alpha-aluminum(III) oxide (No. 167), Ca_Al–Cl_O center, charge +2, spin 1, about C1 symmetry, nucleus: O with 3 Al at 1.85 to 1.93 Å, 1 Ca at 2.09 Å and 1 O at 2.11 Å, 2.11 Å from the atom with the most spin
functional: r2SCAN on HSE06 geometries
oxygen-17 quadrupole coupling constant (QCC): -4.91 MHz
N↑ − N↓ in the atom's Voronoi cell: 0.350 electrons

polar orthorhombic hafnium(IV) oxide (No. 29), Ta_Hf–Y_Hf center, charge +1, spin 1/2, about C1 symmetry, nucleus: O with 2 Hf at 2.11 to 2.15 Å, 1 Y at 2.37 Å and 1 O at 2.38 Å, with the most spin
functional: r2SCAN on HSE06 geometries
remark: the electron may be partly the host's own
oxygen-17 quadrupole coupling constant (QCC): -9.40 MHz
N↑ − N↓ in the atom's Voronoi cell: 0.572 electrons

monoclinic zirconium(IV) oxide (No. 14), Co_Zr, charge +1, spin 2, about C1 symmetry, nucleus: O with 1 Co at 1.92 Å and 2 Zr at 2.08 to 2.09 Å, 1.92 Å from the atom with the most spin
functional: r2SCAN on HSE06 geometries
remark: a lower, rearranged state exists; the ground state is unsure
oxygen-17 quadrupole coupling constant (QCC): -6.29 MHz
N↑ − N↓ in the atom's Voronoi cell: -0.062 electrons

zircon-type hafnium(IV) silicate, Mn_Hf, charge +1, spin 2, about Cs symmetry, nucleus: O with 1 Si at 1.64 Å, 1 Mn at 1.89 Å and 1 Hf at 2.19 Å, 1.89 Å from the atom with the most spin, mean of 2 alike
functional: r2SCAN on HSE06 geometries
remark: the ground state is unsure; the sign means little, as η is near 1
oxygen-17 quadrupole coupling constant (QCC): 5.21 MHz

MgO (magnesium monoxide), Na_Mg–Ti_Mg center, charge 0, spin 1/2, about Cs symmetry, nucleus: O with 1 Ti at 2.10 Å and 5 Mg at 2.12 to 2.13 Å, 2.1 Å from the atom with the most spin, mean of 2 alike
functional: r2SCAN on HSE06 geometries
oxygen-17 quadrupole coupling constant (QCC): 0.82 MHz
N↑ − N↓ in the atom's Voronoi cell: 0.029 electrons

HfZrO4 (Pc), Sc on Hf's site next to Si on Hf's site, polar orthorhombic phase, Hf and Zr in alternate (001) planes, charge 0, spin 1/2, about C1 symmetry, nucleus: O with 1 Si at 1.76 Å, 1 Zr at 2.50 Å and 1 Sc at 2.80 Å, with the most spin
functional: r2SCAN on HSE06 geometries
remark: a lower, rearranged state exists
oxygen-17 quadrupole coupling constant (QCC): -10.2 MHz
N↑ − N↓ in the atom's Voronoi cell: 0.684 electrons

ZrSiO4 (I41/amd), La on Zr's site next to a vacancy of O, charge +2, spin 1/2, about C1 symmetry, nucleus: O with 1 Si at 1.64 Å and 2 Zr at 2.13 to 2.28 Å, 2.7 Å from the atom with the most spin
functional: r2SCAN on HSE06 geometries
remark: the defect's images may have set the spin's place
oxygen-17 quadrupole coupling constant (QCC): 2.97 MHz
N↑ − N↓ in the atom's Voronoi cell: 0.015 electrons

monoclinic gallium sesquioxide, Ca_Ga–Ga_i center, charge +1, spin 1/2, on the Ga site with 6 O at a mean 2.00 Å, about C1 symmetry, nucleus: O with 3 Ga at 1.82 to 1.84 Å, 1.82 Å from the atom with the most spin
functional: r2SCAN on HSE06 geometries
remark: this charge is never the stable one
oxygen-17 quadrupole coupling constant (QCC): 6.05 MHz
N↑ − N↓ in the atom's Voronoi cell: 0.054 electrons

cubic Y2O3 (Ia-3), Ca on Y's site next to Ca on Y's site, charge -1, spin 1/2, on the Y site with 6 O at a mean 2.28 Å and the Y site with 6 O at a mean 2.28 Å, about C1 symmetry, nucleus: O with 4 Y at 2.25 to 2.37 Å, 2.89 Å from the atom with the most spin
functional: r2SCAN on HSE06 geometries
remark: this charge is never the stable one
oxygen-17 quadrupole coupling constant (QCC): 1.34 MHz
N↑ − N↓ in the atom's Voronoi cell: 0.081 electrons

tetragonal SrTiO3 (I4/mcm), Tc on Ti's site, charge +2, spin 1/2, about C1 symmetry, nucleus: O with 1 Tc at 1.88 Å, 1 Ti at 2.10 Å and 2 Sr at 2.75 to 2.76 Å, 1.88 Å from the atom with the most spin
functional: PBEsol on HSE06 geometries
remark: some of the distortion may be the host's own; the sign means little, as η is near 1
oxygen-17 quadrupole coupling constant (QCC): -2.20 MHz

rutile germanium(IV) oxide (No. 136), Al_Ge–Ga_Ge center, charge 0, spin 1, about Cs symmetry, nucleus: O with 1 Ge at 1.95 Å, 1 Al at 2.00 Å and 1 Ga at 2.06 Å, with the most spin
functional: r2SCAN on HSE06 geometries
oxygen-17 quadrupole coupling constant (QCC): -9.82 MHz
N↑ − N↓ in the atom's Voronoi cell: 0.724 electrons